Simulation summary

Formula; Case; Theory; Remark; E_seg relative to a substitutional site in bulk CuAl2 (negative if bound) [eV]
Mn replacing Cu at the metastable configuration of the θ-CuAl2 Σ5 (310)[001] symmetric tilt GB; solute at the most compressed Cu site of the GB, 1 atom per 0.91 nm²; r2SCAN meta-GGA; not checked against measurements; 0.02